Compound, Space group, Case, measured, Functional, Remark, Formation energy per atom [eV per atom]
BiSbI6, "R3, #146", "2D sheet, 1-layer", -, PBE+D3, doubtful: it includes the strain energy of another functional's geometry, -0.64
PdPtS2, "Pmm2, #25", -, -, PBEsol, -, -0.43
BiSbS3, "R3m, #160", "2D sheet, 1-layer", -, r2SCAN+rVV10, doubtful: it includes the strain energy of another functional's geometry, -0.34
La3In4Cl, "I4/mcm, #140", -, -, MACE-MPA-0 (machine-learned potential), -, -0.87
rhombohedral SbI3, "R-3, #148", -, "formation enthalpy -23 kcal/mol (BiI3 type, 298 K)", PBE+D3(BJ), -, -0.67
YScTa2Ga4As4, C222, -, -, PET-MAD-S 1.6 (machine-learned potential), -, -0.43
CuHg3S4, Pmm2, -, -, r2SCAN, doubtful: it includes the strain energy of another functional's geometry, -0.18
α-quartz GeO2, "P3221, #154", -, "formation enthalpy -540.1 kJ/mol (quartz form, 298 K)", LDA, doubtful: it includes the strain energy of another functional's geometry, -1.85
VTaO4, "Cmmm, #65", -, -, r2SCAN, doubtful: it includes the strain energy of another functional's geometry, -2.88
Au2TlGa3, "Fmm2, #42", -, -, PBE+D3(BJ), doubtful: it includes the strain energy of another functional's geometry, -0.04
TaW2MoN4, "Amm2, #38", -, -, PET-OMat-S (machine-learned potential), -, -0.53
Au3In, "I4/mmm, #139", -, -, revPBE, doubtful: it includes the strain energy of another functional's geometry, -0.07
In5GaP5Sb, "P3m1, #156", -, -, optB88-vdW, doubtful: it includes the strain energy of another functional's geometry, -0.18
TiSSe, "P63mc, #186", -, -, LDA, doubtful: it includes the strain energy of another functional's geometry, -1.30
Cs2LiGaH5F, "Cm, #8", -, -, LDA, -, -0.79
Ag2CdHgAs2S6, P1, -, -, r2SCAN, -, -0.29
Sb4Se2STe3, "Cm, #8", -, -, PET-OMat-S (machine-learned potential), -, 0.04
In4TeSe2S, Pm, "sheet, 1 layer", -, LDA, doubtful: it includes the strain energy of another functional's geometry, -0.40
HgPb3S4, "Pm-3m, #221", -, -, PET-OMat-S (machine-learned potential), -, -0.38
CoNb2O6, "C2/m, #12", -, -, PBEsol, -, -2.20
ordered Ga0.5In1.5O3, "Pm, #6", -, -, PBEsol, -, -1.70
ZrGeSi4N8, "Pm, #6", -, -, rev-vdW-DF2, doubtful: it includes the strain energy of another functional's geometry, -0.95
SnO2, "P6222, #180", -, "SnO2 (tetragonal, P42/mnm): formation enthalpy -580.7 kJ/mol (298 K)", LDA, doubtful: it includes the strain energy of another functional's geometry, -1.45
La2Pd4Ga3Al3, "P6/mmm, #191", -, -, revTPSS, doubtful: it includes the strain energy of another functional's geometry, -0.82